First-principles data

Experiment gives GaN (F-43m) a band gap of 3.3 eV (zincblende, 0 K, direct). PBE+D3(BJ) predicts that zinc-blende gallium(III) nitride [F$\bar{4}$3m] has a calculated bandgap of 1.79 eV. GGA-PBEsol gives the rhombohedral elemental silver (11$\bar{2}$0) surface [R$\bar{3}$m] (7.1 Å film) a DOS near E$_F$ (about ±0.2 eV) of 0.272 states/eV per atom.